Computed values

According to r2SCAN, Pt9NbMg2 (space group P4/mmm) has an avg. Bader charge (Mg) of 1.66 e, an avg. Bader charge (Nb) of 1.74 e and an avg. Bader charge (Pt) of -0.56 e.
According to r2SCAN+rVV10, C20H12O5W (space group P-1) has an avg. Bader charge (W) of 1.64 e, an avg. Bader charge (H) of 0.07 e, an avg. Bader charge (C) of 0.18 e and an avg. Bader charge (O) of -1.20 e.
According to r2SCAN, Hf3CaRb2O8 (space group R3m) has an avg. Bader charge (Rb) of 0.87 e, an avg. Bader charge (Ca) of 1.55 e, an avg. Bader charge (Hf) of 2.66 e and an avg. Bader charge (O) of -1.41 e.
According to r2SCAN, Pd3NiTi2HfAs4 (space group Pm) has an avg. Bader charge (Hf) of 1.70 e, an avg. Bader charge (Ti) of 1.47 e, an avg. Bader charge (Ni) of -0.15 e, an avg. Bader charge (Pd) of -0.45 e and an avg. Bader charge (As) of -0.79 e.
At the r2SCAN level, TiAlRbO4 (space group Pna21) shows an avg. Bader charge (Rb) of 0.89 e, an avg. Bader charge (Al) of 2.56 e, an avg. Bader charge (Ti) of 2.26 e and an avg. Bader charge (O) of -1.43 e.
At the r2SCAN level, AlNaP (space group C2/m) shows an avg. Bader charge (Na) of 0.83 e, an avg. Bader charge (Al) of 1.43 e and an avg. Bader charge (P) of -2.26 e.
At the r2SCAN+rVV10 level, ZnK3Br5 (space group I4/mcm) shows an avg. Bader charge (K) of 0.86 e, an avg. Bader charge (Zn) of 1.01 e and an avg. Bader charge (Br) of -0.72 e.
At the r2SCAN+rVV10 level, Ni2TaSb2 (space group Pnma) shows an avg. Bader charge (Ta) of 1.36 e, an avg. Bader charge (Ni) of -0.70 e and an avg. Bader charge (Sb) of 0.02 e.
At the r2SCAN+rVV10 level, C7H13N3O3 (space group P21) shows an avg. Bader charge (C) of 0.76 e, an avg. Bader charge (H) of 0.19 e, an avg. Bader charge (O) of -1.27 e and an avg. Bader charge (N) of -1.34 e.
According to r2SCAN, Sr3Zn2Ge4 (space group C2/m) has an avg. Bader charge (Sr) of 1.38 e, an avg. Bader charge (Zn) of -0.15 e and an avg. Bader charge (Ge) of -0.96 e.
At the r2SCAN level, Ti6NbIn (space group Pm-3) shows an avg. Bader charge (Ti) of 0.57 e, an avg. Bader charge (Nb) of -1.73 e and an avg. Bader charge (In) of -1.71 e.
At the r2SCAN level, Sr2RhPt3In4 (space group P-4m2) shows an avg. Bader charge (Sr) of 1.45 e, an avg. Bader charge (Rh) of -0.70 e, an avg. Bader charge (Pt) of -1.34 e and an avg. Bader charge (In) of 0.46 e.
According to r2SCAN+rVV10, Rh3Bi14 (space group Fddd) has an avg. Bader charge (Rh) of -0.62 e and an avg. Bader charge (Bi) of 0.13 e.
At the r2SCAN level, ZrHf2Ge (space group Cmcm) shows an avg. Bader charge (Hf) of 0.52 e, an avg. Bader charge (Zr) of 0.95 e and an avg. Bader charge (Ge) of -2.00 e.
At the r2SCAN level, Ga3Pt4ScLa2 (space group P-4m2) shows an avg. Bader charge (La) of 1.62 e, an avg. Bader charge (Sc) of 1.55 e, an avg. Bader charge (Pt) of -1.39 e and an avg. Bader charge (Ga) of 0.26 e.
According to r2SCAN, AgLiS (space group Fddd) has an avg. Bader charge (Li) of 0.89 e, an avg. Bader charge (Ag) of 0.29 e and an avg. Bader charge (S) of -1.18 e.
According to r2SCAN+rVV10, Sc3NaBr8 (space group Cmc21) has an avg. Bader charge (Na) of 0.87 e, an avg. Bader charge (Sc) of 1.69 e and an avg. Bader charge (Br) of -0.74 e.
According to r2SCAN, Ca4ZnGa3 (space group Pmm2) has an avg. Bader charge (Ca) of 1.33 e, an avg. Bader charge (Zn) of -1.19 e and an avg. Bader charge (Ga) of -1.37 e.
At the r2SCAN level, Sc2CuSeS3 (space group R-3m) shows an avg. Bader charge (Cu) of 0.67 e, an avg. Bader charge (Sc) of 1.83 e, an avg. Bader charge (Se) of -0.97 e and an avg. Bader charge (S) of -1.12 e.
According to r2SCAN+rVV10, RhOsTh4Te2 (space group P2/m) has an avg. Bader charge (Th) of 1.67 e, an avg. Bader charge (Os) of -2.23 e, an avg. Bader charge (Rh) of -1.99 e and an avg. Bader charge (Te) of -1.22 e.
According to r2SCAN, La2Pt6GeB (space group I4mm) has an avg. Bader charge (La) of 1.72 e, an avg. Bader charge (Pt) of -0.72 e, an avg. Bader charge (Ge) of 0.53 e and an avg. Bader charge (B) of 0.32 e.
At the r2SCAN+rVV10 level, HgTl2O2 (space group P21/c) shows an avg. Bader charge (Tl) of 0.67 e, an avg. Bader charge (Hg) of 0.80 e and an avg. Bader charge (O) of -1.06 e.
According to r2SCAN, ZrPd3Au3 (space group P63/m) has an avg. Bader charge (Zr) of 1.89 e, an avg. Bader charge (Pd) of -0.12 e and an avg. Bader charge (Au) of -0.51 e.
At the r2SCAN level, GaLaGe2 (space group P4/mmm) shows an avg. Bader charge (La) of 1.34 e, an avg. Bader charge (Ga) of -0.19 e and an avg. Bader charge (Ge) of -0.58 e.